| crystal | space group | system | functional | remark | result |
|---|---|---|---|---|---|
| CuGaAsCl | Cc | (010)-oriented surface, 7.9 Å slab | PBE+D4 | doubtful: it includes the strain energy of another functional's geometry | surface energy 0.37 J/m2 |
| RuCu2Al6 intermetallic | P-3m1 | - | PW91 | - | density of states within about 0.4 eV of the Fermi level 0.382 states/eV per atom |
| Nb3V2CN4 | Amm2 | - | r²SCAN+rVV10 | doubtful | density of states within about 0.4 eV of the Fermi level 0.352 states/eV per atom |
| SO3 | R-3c | - | GGA-PBE | - | highest zone-centre vibration of the computed cell 703.1 cm⁻¹ |
| ordered Mg0.8Zn0.2O | I4/mmm | (110)-oriented surface, 6.3 Å slab | GGA-PBEsol | - | surface energy 0.96 J/m2 |
| Ni5Al3 intermetallic | Cmmm | Cu substituting for Ni (next to 6 Al and 7 Ni), 20% Cu doping, -2% biaxial strain in the (001) plane ({110} in the parent tetragonal cell) | GGA-PBEsol | - | density of states within about 0.4 eV of the Fermi level 0.473 states/eV per atom |
| Mg2ZnCdSn4O12 | Pm | - | GGA-PBE | - | formation energy -1.72 eV/atom |
| Ba2ZrTiO6 (barium zirconium titanium oxide) | Amm2 | Ga substituting for Ti, 1/4 substitution | RPBE | doubtful: it includes the strain energy of another functional's geometry | substitution energy 6.04 eV |